## O on C's site near the interface of nitrided SiO2 on the polar faces of 4H-SiC, 6.8 Å into the 4H-SiC from interface 1, the Si face, (0001), of 4H-SiC against nitrided SiO2
HISS results
remark: one site in one model; shallow levels aren't counted
equilibrium charge state for E$_F$ = E$_{VBM}$ of 4H-SiC: 2 e
stable charge q for a Fermi energy at the 4H-SiC conduction-band edge: 0.00 e